| Formula | Symmetry | Case | Method | Remark | Shortest Al-N bond length at the Al core [angstrom] | d_max(Al–N) at the Al core [angstrom] | Al–Al bond distance in the Al core [angstrom] |
|---|---|---|---|---|---|---|---|
| hexagonal aluminium nitride (AlN) | #186 | 30° 1/3⟨1-100⟩ partial dislocation on the basal plane, Burgers vector 1/3⟨1-100⟩, line along ⟨11-20⟩, glide plane (0001), core structure: Al core: glide set, with its core atoms paired along the line; N core: glide set, unreconstructed, dipole array with cores 14 Å apart | r2SCAN | not checked against measurements; the cell has little or no gap, so it may not be converged | 1.83 | 1.97 | 2.69 |